First-principles data

Task: estimate the r²SCAN result for the recoil ejection of F from the surface of initially bare Ge(100), with buckled dimers (p(2×2)), then modified (added F: 7.8 per nm²) (kick along the outward normal to the F atom, which has 1 F-Ge bond to the surface and is outermost, 1.28 nm² cell at 0 K) (remark: Bader's method divides the host's own bonds unreliably).
Answer: average Bader charge on the bonded Ge neighbours prior to recoil 1.21 e